Calculated properties

V$_\text{Al}$–H$_\text{i}$ in cubic aluminum (Fm$\bar{3}$m) was studied in r²SCAN, where its point-defect relaxation volume from a 216-site supercell calculation equals -1.9 Å3, its nearest defect atom–Al distance equals 1.83 Å and its offset of the H atom from the centre of the vacant lattice site equals 1.56 Å.
interstitial chlorine near the interface between amorphous HfO$_2$ and the underlying amorphous In$_3$GaZn$_2$O$_8$ (d = 0.3 Å into a-In$_3$GaZn$_2$O$_8$ (interface 2), coordination 1 O + 1 Zn for charge +1 and 2 Hf + 1 Zn for charge -1) was studied in HSE06 (remark: one site in one model; includes a wider rearrangement of the stack; the defect moves or rebonds away from this site; not converged with the cell's size; this method missed its lab check), where its effective correlation energy U_eff at charge state 0 equals -1.30 eV.
the gas-phase silylation TaI5 + Si2H6 → Ta(SiH3)I4 + SiH3I was studied in ωB97X-D3(BJ), where its molar reaction entropy Δ$_r$S at T = 298 K and p = 1 bar equals 10.3 J/(mol K).
Within ωB97X-D3(BJ), the gas-phase protolysis MoH2(EtCp)2 + HCl → MoH2(EtCp)Cl + EtCpH (EtCpH: 1-ethylcyclopentadiene) is found to have a length of the new molybdenum–chlorine bond in the first reaction product of 2.25 Å, a Mayer bond order of the new Mo-Cl bond in the first product of 0.99, a Hirshfeld charge of Mo in the first product of 0.41 e, a r(H–C) for the bond formed in the second product of 1.11 Å and a H-C Mayer BO (bond formed, product 2) of 0.92.
Within HSE06 ΔSCF, an O atom (bonded to 2 Al at 1.77 to 1.79 Å and 1 In at 2.09 Å; bonded to the added In; 0.1 Å into the amorphous Al2O3 from the interface) at In on Al's site (charge 0; 0.9 Å into the amorphous Al2O3 from the interface) in a stack of a-Al$_2$O$_3$/a-InGaZn$_4$O$_7$ stack (remark: atoms' shifts narrowly missed their lab check; one small model of the interface) is found to have a core-level shift (CLS) of O 1s from its mean binding energy inside the pristine (defect-free) amorphous Al$_2$O$_3$ of 0.66 eV.
Within RPBE on rescaled r²SCAN geometries (VASP), substitutional Sc solute on the Ag site at a coherent (111) twin boundary in cubic silver (Fm$\bar{3}$m) (vs. its position in the bulk host) (remark: not checked against measurements) is found to have a relative energy of the site with local hexagonal stacking at a distance of 0.0 Å from the middle of the fault of 0.002 eV and an E$_{site}$ at d = 2.4 Å from the fault center (cubic layer) of -0.001 eV.
Within PBEsol on r²SCAN geometries, a Sb$_\text{Zr}$ center in cubic zirconium nitride (Fm$\bar{3}$m) (remark: not checked against measurements) is found to have a defect formation energy of dissolved Sb, chemical potentials fixed by bulk Sb and bulk Zr of 6.92 eV.
A Zn atom (bonded to 4 O; 3.99 Å from the defect) at an O vacancy (charge 0; the missing O was bonded to 2 In and 1 Zn; nearest metals In at 2.0 Å, In at 2.1 Å, Zn at 2.6 Å, Zn at 2.8 Å and Zn at 3.4 Å) in amorphous In-Zn oxide (In:Zn = 1:3) was studied in LAK on r²SCAN geometries (remark: such values missed their lab check; a learned potential made the glass; it may ionize in a larger cell), where its ⁶⁷Zn quadrupole coupling constant (C_Q) equals 20.4 MHz.
Interstitial Mn in WO3 (P21/c) was studied in HSE06 (remark: a lower state may be missing; a further charge may be stable; this method missed its lab check), where its most positive stable charge state equals 7 e and its lowest stable charge state equals 0.00 e.
*Al(CH$_3$)I$_2$ → *Al(CH$_3$)I + *I over Mo(110) was studied in harmonic transition-state theory on RPBE//rev-vdW-DF2 (remark: a bond is so stretched that an adsorbate may be little more than its pieces; a pose with a barely broken bond is lower), where its log10 of the forward rate constant in s⁻¹ at 200 °C equals 11.1, its log10 of the forward rate constant in s⁻¹ at 300 °C equals 11.3 and its log10 of the forward rate constant in s⁻¹ at 400 °C equals 11.5.
hexagonal Al$_3$Ir (P6$_3$/mmc) (Na$_3$As structure, sheared on the (0001) plane in the [$\bar{1}$2$\bar{1}$0] direction, all other stresses zero) was studied in RPBE, where its shear component of the Cauchy stress at an imposed shear strain of 1.4% equals 0.68 GPa, its shear component of the Cauchy stress at an imposed shear strain of 3.5% equals 1.69 GPa, its shear component of the Cauchy stress at an imposed shear strain of 7% equals 3.28 GPa, its shear component of the Cauchy stress at an imposed shear strain of 10.5% equals 4.77 GPa, its shear component of the Cauchy stress at an imposed shear strain of 14% equals 6.19 GPa and its shear component of the Cauchy stress at an imposed shear strain of 17.5% equals 7.12 GPa.
Within HSE06, Mg$_\text{Si}$–Ga$_\text{Si}$ in 4H-silicon carbide (most favourable atomic arrangement for each defect charge) (remark: the pair may not be bound; not checked against measurements) is found to have a lowest of the three principal elastic dipole components, charge -2, Fermi level pinned to the VBM (positive = lattice dilation) of 15.3 eV, an elastic dipole tensor, middle principal component, q = -2, E$_F$ at VBM, positive if the defect expands the lattice of 18.8 eV and a largest principal value of the elastic dipole tensor in charge state -2 with the Fermi level at the VBM (positive for lattice expansion) of 20.5 eV.
Within harmonic transition-state theory on r²SCAN+rVV10//rev-vdW-DF2, the reaction Ir(EtCp)(chd)* → Ir(EtCp)* + chd* on Ir(100) (chd: 1,3-cyclohexadiene) (remark: the same calculation in rev-vdW-DF2 missed its lab check on barriers; an adsorbed state has a lower form, perhaps behind a barrier; a much lower path may exist; DFT didn't follow the whole path) is found to have a log10 of the forward rate constant in s⁻¹ at 200 °C of -14.5, a log10 of the forward rate constant in s⁻¹ at 300 °C of -9.8 and a log10 of the forward rate constant in s⁻¹ at 400 °C of -6.5.
Within PBEsol on r²SCAN+rVV10 geometries, an M-phase (P21/c) Hf$_{0.5}$Zr$_{0.5}$O$_2$ (110) film with 8 layers of metal ions and vacuum on both sides (3 HCl adsorbed on each side of the slab per 38 Å² cell, alternating Hf and Zr cation planes) (remark: not checked against measurements; sensitive to the arrangement of H) is found to have a vacuum-level difference ΔE$_{vac}$ between the two sides (absolute value) of 0.13 eV.
Within LAK on r²SCAN geometries, an In atom (bonded to 6 O; 2.57 Å from the defect) at an O vacancy with one H 4.0 Å away (charge -1; as H on metal; the missing O was bonded to 2 In and 1 Ga; the metals nearest to the vacant site are Zn at 1.7 Å, In at 2.0 Å, In at 2.5 Å, Zn at 3.0 Å and Ga at 3.5 Å) in a-InGaZnO$_4$ cooled at a rate of 270 × 10¹² K/s (remark: such values missed their lab check, which had only other elements; a learned potential made the glass; it may ionize in a larger cell; metals trap two of the electrons, and in HSE06 such forms are almost never as stable as charge +1; the sign means little, as η is near 1) is found to have a C_Q(¹¹⁵In) of -304 MHz.
Within PBE0-D3(BJ)//ωB97X-D3(BJ), the gas-phase dissociative ionization e⁻ + Fe(chd)(CO)3 → Fe(chd)(CO)2 + CO⁺ + 2 e⁻ (chd: 1,3-cyclohexadiene) (remark: not checked against measurements; the double hybrid and the other functionals disagree; a ground state's spin is unsure) is found to have a thermochemical threshold at 0 K of 16.01 eV.
Within B2GP-PLYP-D3(BJ)//ωB97X-D3(BJ), gaseous Mo(MeCp)(CO)2 (name: dicarbonyl(methylcyclopentadienyl)molybdenum) (remark: this method's mean absolute error is over its lab check's limit) is found to have an AEA of 1.85 eV.
Within rev-vdW-DF2, solid Zr(C7H15N2O)4 (C7H15N2O has SMILES CCN(C)C([O-])=NC(C)C) (molecular crystal, space group P21/c, 4 formula units per primitive cell, hypothetical packing copied from the Hf analogue) (remark: this method missed its lab check on differences between like compounds; this functional's sublimation energies depend on the pseudopotentials) is found to have an electronic energy change on sublimation (no vibrational terms) of 181.6 kJ/mol, a sublimation enthalpy at 298 K, estimated as the static lattice energy magnitude minus 2RT of 176.7 kJ/mol, an E$_{coh}$ (relative to isolated molecules at the in-crystal geometry) of 196.3 kJ/mol and a negative of the intramolecular strain energy in the crystal of -14.6 kJ/mol.
Within HSE06 on r²SCAN geometries, an O atom (neighbours In at 2.07 Å (which has 7 O), In at 2.11 Å (5 O), In at 2.11 Å (5 O); 2.39 Å from the defect) at an O vacancy holding one H (charge -1; as H on metal; the missing O was bonded to 1 In, 2 Ga and 1 Zn; nearest metals Ga at 1.6 Å, Ga at 1.6 Å, Zn at 2.1 Å, In at 2.1 Å and In at 3.7 Å) in amorphous In-Ga-Zn-O (In:Ga:Zn = 2:1:1) (remark: such values missed their lab check; a learned potential made the glass; it may ionize in a larger cell; metals trap two of the electrons, and in HSE06 such forms are almost never as stable as charge +1) is found to have a nuclear quadrupole coupling constant C_Q of ¹⁷O of 5.71 MHz and a quadrupolar asymmetry parameter η$_Q$ of 0.29.
Within RPBE on r²SCAN+rVV10 geometries, Hf single atom + V_S(top) in free-standing GaS monolayer (remark: the same calculation in r2SCAN+rVV10 missed its lab check; a lower state that displaces an atom of the sheet isn't counted) is found to have an E$_b$ at the lowest-energy site, relative to the free atom (positive = bound) of 4.38 eV and a relative energy of the deepest site (zero: adatom on pristine sheet) of -3.77 eV.
Within r²SCAN, the Ni-C pair (Ni on Cu's site and interstitial C) in Cu (Fm-3m) (108-site supercell, 3.13 Å apart, sharing 3 host neighbours, C beside 6 Cu) is found to have a nearest C–Cu separation of 1.91 Å.
the reaction IrCl(CO)3* → Ir(CO)3* + Cl* on Si-terminated IrSi(011) (axes b < a < c) precovered with 7.6 CH3 per nm² (simulation cell of 1.57 nm² in the surface plane) was studied in RPBE//rev-vdW-DF2 (remark: an adsorbed state may be short-lived; the saddle has no imaginary mode on a rigid slab; the surface itself rearranges; the layer rearranges into a higher form than its reference, and a lower one may exist; the reactant is unbound in this method, so this means little), where its activation energy from the adsorbed reactant equals 3.18 eV.
Within r²SCAN+rVV10, the reaction O-Zr(NEtMe)3* → O-ZrH(NEtMe)2* + MeN=CHMe (β-hydride elimination; following O-H* + Zr(NEtMe)4 → O-Zr(NEtMe)3* + HNEtMe; the grafted Zr is bonded to one O and one OH of the surface) on α-cristobalite SiO2(101) with 4.9 single silanols per nm² (1.63 nm² cell) is found to have a post-reaction bond distance R(Zr-H) of the newly formed bond of 1.96 Å.
CH3I adsorbed on Si-terminated ZrSi2(021) (axes c < a < b) was studied in RPBE//rev-vdW-DF2 (remark: the same calculation in rev-vdW-DF2 missed its lab check), where its adsorption energy, with more negative values meaning stronger binding equals -0.11 eV and its formation energy relative to CH$_4$(g), HI(g) and H$_2$(g) equals 0.62 eV.
Within r²SCAN on HSE06 geometries, Ge$_\text{Al}$–Ge$_\text{Al}$ in alpha-alumina (charge +1, spin 1/2, about C3 symmetry, nucleus: O with 4 Al at 1.85 to 1.97 Å, 4.19 Å from the atom with the most spin, mean of 3 alike) (remark: this charge is never the stable one; in a test radical the isotropic part was over 25% off the all-electron value) is found to have an isotropic ¹⁷O hyperfine constant A$_{iso}$ of -4.43 MHz and a ¹⁷O anisotropic HFCC A$_{aniso}$ (A∥ = A$_{iso}$ + 2A_aniso) of -0.62 MHz.
An O atom (bonded to 3 In; 2.44 Å from the defect) at an O vacancy holding two H (charge 0; as two H on metals; the missing O was bonded to 3 In and 1 Ga; nearest metals Ga at 2.1 Å, In at 2.2 Å, In at 2.2 Å, In at 2.3 Å and In at 3.6 Å) in amorphous InGaO_x (In/Ga = 3/1) was studied in LAK on r²SCAN geometries (remark: such values missed their lab check; a learned potential made the glass), where its nuclear quadrupole coupling constant C_Q of ¹⁷O equals 3.30 MHz.
Within HSE06 ΔSCF on r²SCAN+rVV10 geometries, an N atom (in C4H12N2Zr; bonded to 2 C and Zr; accepting an H bond from O) of the adsorbed product of the step O-H* + O-Zr(NMe2)3* → (O)2Zr(NMe2)2* + HNMe2 (earlier: Zr(NMe2)4 binds at O-H and loses NMe2 as HNMe2) on hydroxylated monoclinic ZrO$_2$($\bar{1}$11) surface (4.5 bridging OH/nm²) (at a coverage of 0.75/nm²) (remark: its lab check passed, but had no case like this; the product may have lower forms) is found to have an E$_B$(N 1s) (adsorbate-free surface E$_{vac}$ = 0, calibrated to one experimental line) of 402.34 eV.
an extra Ge atom in amorphous Ti42Si8N50 (relaxed from the largest voids, mean over sites) was studied in PBEsol on r²SCAN geometries (remark: the same calculation in r2SCAN missed its lab check; a learned potential made the glass; the glass settled further at some sites; other atoms move most in some hops; single hops understate the barrier to diffusion), where its smallest single-jump activation barrier equals 1.55 eV.
Ga on As's site at the Ga core of the perfect 60° dislocation in GaAs (F-43m) (Burgers vector 1/2⟨110⟩, line along ⟨110⟩, glide plane (111), core structure: glide set, with a 5/7 ring and a single period, one defect per 16.0 Å of line) was studied in r²SCAN (remark: not checked against measurements; includes the potential of a charged line, which depends on the cell), where its ε(0/-2) − E$_{VBM}$,bulk at the core equals 0.35 eV.
Within r²SCAN+rVV10//rev-vdW-DF2, Rh(CH$_2$CHCH$_2$)(CO)$_2$* dissociation to Rh(CH$_2$CHCH$_2$)(CO)* + CO* on Rh-precovered RhAl(110) (Al/Rh termination, 15.8 Rh adatoms nm⁻²) (simulation cell of 1.01 nm² in the surface plane) (remark: the same calculation in rev-vdW-DF2 missed its lab check on clean surfaces' barriers) is found to have an E$_{TS}$ − E(gas-phase reactant) of -4.07 eV and a coverage-induced shift of the transition-state energy from its clean-surface value, both relative to the gas phase of -1.01 eV.
Within r²SCAN, H$_\text{i}$–Cl$_\text{O}$ in cuprite cuprous oxide (charge -2, atom: Cu with 1 H at 1.76 Å, 1 O at 2.04 Å and 4 Cu at 2.45 to 2.64 Å, 1.4 Å from the defect) is found to have a ground-state q$_{Bader}$(Cu) of 0.29 e and a Δq$_{Bader}$(Cu) relative to the pristine bulk of -0.26 e.
Within r²SCAN on HSE06 geometries, V$_\text{Ga}$–Mn$_\text{Ga}$ in wurtzite gallium nitride (charge +1, spin 2, about C1 symmetry, nucleus: Ga with 4 N at 1.93 to 1.97 Å, 6.1 Å from the atom with the most spin) (remark: a state with opposed spins is lower; the ground state is unsure) is found to have a ⁶⁹Ga quadrupolar coupling constant C$_Q$ of 14.2 MHz and an integrated spin magnetization in the atom's Voronoi volume of -0.008 electrons.